gaseous GaMe2(SiH3), name: dimethyl(silyl)gallium / ωB97M-V//ωB97X-D3(BJ) / Si 3p character of the vertically ionized orbital 39 % / C 2p character of the vertically ionized orbital 24 % / Ga 4p character of the vertically ionized orbital 15 % / H 1s character of the vertically ionized orbital 12 % / fraction of the orbital vacated by vertical ionization not spanned by the occupied free-atom shells 5 % / √⟨r²⟩ of the orbital emptied upon vertical ionization 2.1 Å
gaseous SiHClBr, name: bromochlorosilyl radical / ωB97M-V//ωB97X-D3(BJ) / Si 3p character of the vertically ionized orbital 44 % / Si 3s character of the vertically ionized orbital 17 % / Br 4p character of the vertically ionized orbital 16 % / Cl 3p character of the vertically ionized orbital 12 % / H 1s character of the vertically ionized orbital 6 % / fraction of the orbital vacated by vertical ionization not spanned by the occupied free-atom shells 4 %
gaseous Si(SiH3)3, name: tris(silyl)silicon / ωB97M-V//ωB97X-D3(BJ) / Si 3p character of the vertically ionized orbital 80 % / H 1s character of the vertically ionized orbital 13 % / √⟨r²⟩ of the orbital emptied upon vertical ionization 1.9 Å
gaseous Zr(SiH3)Cl3, name: trichloro(silyl)zirconium / ωB97M-V//ωB97X-D3(BJ) / Si 3p character of the vertically ionized orbital 50 % / Zr 4d character of the vertically ionized orbital 26 % / H 1s character of the vertically ionized orbital 10 % / Zr 5s character of the vertically ionized orbital 6 % / fraction of the orbital vacated by vertical ionization not spanned by the occupied free-atom shells 6 % / √⟨r²⟩ of the orbital emptied upon vertical ionization 1.7 Å